Calculated properties

r²SCAN predicts that Li as an interstitial at the interface of Si0.75Ge0.25 on Si(001) (0.84×10¹⁴ per cm²) (remark: the alloy is an ordered stand-in) has a segregation energy (from the interior of Si) of -0.08 eV and a segregation energy (from the interior of Si0.75Ge0.25) of 0.02 eV.
HSE06 predicts that Sc in place of Ti at the interface of TiSi(101) on Si(001) (1.69×10¹⁴ per cm²) (remark: an idealized interface; the same calculation in r2SCAN failed its lab check) has a segregation energy (from the interior of TiSi) of -0.15 eV and a shift of the electron barrier (doped less clean) of -0.01 eV.
r²SCAN predicts that Cu as an interstitial at the interface of Si0.5Ge0.5 on Ge(001) (1.55×10¹⁴ per cm²) (remark: another sort of site lies lower; the alloy is an ordered stand-in) has a segregation energy (from the interior of Ge) of -0.39 eV, a segregation energy (from the interior of Si0.5Ge0.5) of 0.02 eV and a partition energy (inside Si0.5Ge0.5 less inside Ge) of -0.40 eV.
r²SCAN predicts that substitutional Zn on the Ga site at the ZrB$_2$(0001)/GaN(0001) interface (0.71×10¹⁴ per cm²) (remark: the reference site may not be converged; an idealized interface; this method failed its lab check on Si and Ge) has a segregation energy (from the interior of GaN) of -0.41 eV.
HSE06 predicts that P in place of Ge or Si at the interface of SiO2 on Si0.5Ge0.5(001) (1.62×10¹⁴ per cm²) (remark: an idealized interface; this method failed its lab check) has a segregation energy (from the interior of Si0.5Ge0.5) of -0.25 eV.
r²SCAN gives boron impurity on the Si site at an abrupt Si(111)/SiO$_2$ interface (0.49×10¹⁴ per cm²) (remark: an idealized interface; this method failed its lab check) a segregation energy (from the interior of Si) of -0.40 eV.
HSE06 gives nickel replacing titanium at the interface of C54 TiSi$_2$(311) on Si(111) (1.3×10¹⁴ per cm²) (remark: another sort of site lies lower; the contact is strongly strained; an idealized interface; the same calculation in r2SCAN failed its lab check) a segregation energy (from the interior of C54-TiSi2) of -1.51 eV.
HSE06 gives Ga in place of Si at the interface of Y3Si5(0001) on Si(111) (1.3×10¹⁴ per cm²) (remark: a nearly equal site gives another shift; the reference site may not be converged; an idealized interface; the same calculation in r2SCAN failed its lab check) a segregation energy (from the interior of Si) of -1.00 eV, a segregation energy (from the interior of Y3Si5) of 0.07 eV and a partition energy (inside Y3Si5 less inside Si) of -1.07 eV.
r²SCAN gives Y in place of Ni at the interface of NiSi(100) on Si(111) (0.65×10¹⁴ per cm²) (remark: another sort of site lies lower; the contact is strongly strained; an idealized interface; this method failed its lab check) a segregation energy (from the interior of NiSi) of -2.22 eV.
r²SCAN predicts that W_Mo at the MoSi$_2$(110)/Si(001) interface (1.12×10¹⁴ per cm²) (remark: an idealized interface; this method failed its lab check) has a segregation energy (from the interior of MoSi2) of -0.03 eV and a shift of the electron barrier (doped less clean) of 0.00 eV.
r²SCAN predicts that Al substituting for Ge or Si at the SiO$_2$/Si$_{0.5}$Ge$_{0.5}$(001) interface (0.81×10¹⁴ per cm²) (remark: an idealized interface; this method failed its lab check) has a segregation energy (from the interior of Si0.5Ge0.5) of -0.91 eV.
r²SCAN gives substitutional Pt on the Zr site at the ZrB$_2$(0001)/GaN(0001) interface (0.71×10¹⁴ per cm²) (remark: an idealized interface; this method failed its lab check on Si and Ge) a segregation energy (from the interior of ZrB2) of -3.43 eV.
r²SCAN gives Ge in place of Si at the interface of SiO2 on Si(001), abrupt model (1.69×10¹⁴ per cm²) (remark: an idealized interface; this method failed its lab check) a segregation energy (from the interior of Si) of -0.06 eV and a potential step from the dopant (rise of SiO2's bands against Si's) of -0.02 eV.
r²SCAN predicts that Pt/GaN junction, Pt(311) on GaN(10$\bar{1}$0), with Si_Ga at the interface (0.67×10¹⁴ per cm²) (remark: the reference site may not be converged; an idealized interface; this method failed its lab check on Si and Ge) has a segregation energy (from the interior of GaN) of -1.05 eV.
HSE06 gives zirconium substitution for nickel at the NiSi$_2$(110)/Si(110) interface (1.59×10¹⁴ per cm²) (remark: another sort of site lies lower; an idealized interface; the same calculation in r2SCAN failed its lab check) a segregation energy (from the interior of NiSi2) of -1.19 eV and a shift of the electron barrier (doped less clean) of -0.20 eV.
r²SCAN gives Bi in place of Ge at the interface of NiGe(010) on Ge(001) (0.78×10¹⁴ per cm²) (remark: the reference site may not be converged; an idealized interface; this method failed its lab check) a segregation energy (from the interior of Ge) of -0.90 eV and a segregation energy (from the interior of NiGe) of -1.01 eV.
r²SCAN predicts that interfacial Cl interstitial, PtSi(110) on Si(111) (0.65×10¹⁴ per cm²) (remark: another sort of site lies lower; an idealized interface; this method failed its lab check) has a segregation energy (from the interior of Si) of -2.30 eV, a segregation energy (from the interior of PtSi) of -5.23 eV and a shift of the electron barrier (doped less clean) of 0.08 eV.
HSE06 predicts that Ga in place of Ge or Si at the interface of Si on Si0.75Ge0.25(001) (1.66×10¹⁴ per cm²) (remark: the alloy is an ordered stand-in) has a segregation energy (from the interior of Si0.75Ge0.25) of 0.01 eV, a segregation energy (from the interior of Si) of -0.15 eV and a partition energy (inside Si less inside Si0.75Ge0.25) of 0.16 eV.
HSE06 gives the Br interstitial at the interface between Ge and the Si(110) substrate (1.59×10¹⁴ per cm²) (remark: another sort of site lies lower) a segregation energy (from the interior of Si) of -0.24 eV, a segregation energy (from the interior of Ge) of -0.04 eV and a partition energy (inside Ge less inside Si) of -0.19 eV.
HSE06 predicts that substitutional Ga on the Ge/Si site at the Ti$_5$Si$_3$(0001)/Si$_{0.5}$Ge$_{0.5}$(111) interface (1.88×10¹⁴ per cm²) (remark: another sort of site lies lower; the contact is strongly strained; an idealized interface; the same calculation in r2SCAN failed its lab check) has a segregation energy (from the interior of Si0.5Ge0.5) of -0.97 eV, a segregation energy (from the interior of Ti5Si3) of -1.04 eV and a partition energy (inside Ti5Si3 less inside Si0.5Ge0.5) of 0.06 eV.
r²SCAN predicts that C_Si at the graded SiO$_2$/Si(001) interface (1.69×10¹⁴ per cm²) (remark: an idealized interface; this method failed its lab check) has a segregation energy (from the interior of Si) of -0.68 eV and a potential step from the dopant (rise of SiO2's bands against Si's) of -0.03 eV.
r²SCAN gives Al(001) contact on As-terminated GaAs(001) with Ga replaced by Sn at the interface (1.56×10¹⁴ per cm²) (remark: the reference site may not be converged; an idealized interface; this method failed its lab check on Si and Ge) a segregation energy (from the interior of GaAs) of -0.76 eV.
r²SCAN gives O as an interstitial at the interface of C49-TiSi2(010) on Si0.5Ge0.5(001) (1.62×10¹⁴ per cm²) (remark: another sort of site lies lower; an idealized interface; this method failed its lab check) a segregation energy (from the interior of Si0.5Ge0.5) of -0.45 eV, a segregation energy (from the interior of C49-TiSi2) of -2.76 eV, a partition energy (inside C49-TiSi2 less inside Si0.5Ge0.5) of 2.30 eV and a shift of the electron barrier (doped less clean) of 0.03 eV.
r²SCAN predicts that As-doped NiSi(212)/Si(001) interface (As on Si site) (0.56×10¹⁴ per cm²) (remark: a nearly equal site gives another shift; the contact is strongly strained; the reference site may not be converged; an idealized interface; this method failed its lab check) has a segregation energy (from the interior of Si) of -0.61 eV and a segregation energy (from the interior of NiSi) of -0.92 eV.